Computed values

At the ωB97M-V//ωB97X-D3(BJ) level, the gas-phase abstraction Ir(EtCp)(cod) + CH3 → Ir(cyclo[C(CH2CH2)CHCHCHCH])(cod) + CH4 (cod: 1,5-cyclooctadiene) (remark: this method missed its lab check on activation energies) shows an activation enthalpy at 298 K (from separated reactants, doublet path) of 53.3 kJ/mol. According to B2GP-PLYP-D3(BJ)//ωB97X-D3(BJ), the gas-phase dissociative electron attachment e⁻ + NiHF → NiH⁻ + F (remark: not checked against measurements; a ground state's spin is unsure) has a thermochemical threshold energy at 0 K of 4.37 eV. At the a collision-limit estimate on ωB97M-V//PBE0-D3(BJ) with Lindemann falloff level, the gas-phase reaction Al(CH3O)(CH3)2 → Al(CH3)2 + CH3O (remark: not checked against measurements) shows a log10 of an upper bound on the rate constant in s⁻¹ (300 °C, in 100 Pa of N2) of -26.5. At the r2SCAN+rVV10 level, a freestanding (100)-oriented tetragonal ZrO2 (P42/nmc) thin film with a thickness of 7 cation layers (Miller indices referred to a 3.6 × 3.6 × 5.2 Å cell, clean surface) (remark: not checked against measurements) shows an effective coordination number in cation layer 1 (counted from the surface, mean of both faces) of 5.6, an effective coordination number in cation layer 2 (counted from the surface, mean of both faces) of 6.7, an effective coordination number in cation layer 3 (counted from the surface, mean of both faces) of 5.9 and an effective coordination number in cation layer 4 (counted from the surface, mean of both faces) of 7.2. At the HSE06 level, In-site Ti in In3AlAs4 [P-43m, cubic] (ordered alloy) (remark: unreliable, as a larger cell changes the relaxation energy greatly; this method missed its lab check on levels) shows a relaxation energy (electron capture at charge +1) of 0.15 eV and a mean phonon energy (electron capture at charge +1) of 29 meV. At the r2SCAN on r2SCAN+rVV10 geometries level, intact adsorbed TaF5 on bare RuAl(110) (coverage 1.00 per nm²) shows a work function with the adsorbate of 5.66 eV. According to transition-state theory on rev-vdW-DF2 with r2SCAN+rVV10's prefactor, an isolated Au adatom on clean β-Si3N4(0001) (remark: the same calculation in r2SCAN+rVV10 missed its lab check on barriers; the surface is metastable, as it has a lower form) has a rate per path of hopping in the easiest direction (25 °C) of 1.2e-12 s⁻¹, a rate per path of hopping in the easiest direction (100 °C) of 1e-07 s⁻¹, a rate per path of hopping in the easiest direction (250 °C) of 0.042 s⁻¹ and a rate per path of hopping in the easiest direction (400 °C) of 54 s⁻¹. According to HSE06-D3//r2SCAN+rVV10, Al(CH3)3 adsorbed on the bare NiO(100) surface (adsorbed without dissociation, 0.73/nm²) (remark: not checked against measurements; no Hubbard U; counts from the monomer, though the vapour can be largely dimers) has an adsorption energy (negative if bound) of -2.31 eV. At the ωB97M-V//ωB97X-D3(BJ) level, the gas-phase dissociation MoCl4(PMe3)2⁺ → MoCl4(PMe3)⁺ + PMe3 (remark: not checked against measurements) shows a dissociation energy at 0 K of 2.11 eV. According to HSE06, Sc2RuIn [P4/mmm] (remark: not checked against measurements) has a product ρλ of resistivity and mean free path (constant mean free path, along a) of 25.6 ×10⁻¹⁶ Ω m², a product ρλ of resistivity and mean free path (constant mean free path, along c) of 13.0 ×10⁻¹⁶ Ω m² and a product ρλ of resistivity and mean free path (constant mean free path, averaged over directions) of 19.4 ×10⁻¹⁶ Ω m². According to r2SCAN+rVV10//rev-vdW-DF2, the reaction Ni(PF3)3* → Ni(PF3)2* + PF3* on Ni/Si-terminated NiSi(111) (remark: this method puts whole depositions too far uphill) has a reaction energy (each species adsorbed separately) of -0.86 eV. At the binary-encounter-Bethe (BEB) theory on Hartree-Fock orbitals with an ωB97M-V threshold level, gaseous CrBr (name: chromium monobromide) (remark: not checked against measurements; Hartree-Fock's electronic state may differ from DFT's) shows a total electron-impact ionization cross section at 70 eV of 8.07 Å², a total electron-impact ionization cross section at 100 eV of 7.58 Å², a total electron-impact ionization cross section at 200 eV of 5.85 Å², a total electron-impact ionization cross section at 500 eV of 3.43 Å² and a total electron-impact ionization cross section at 1000 eV of 2.09 Å².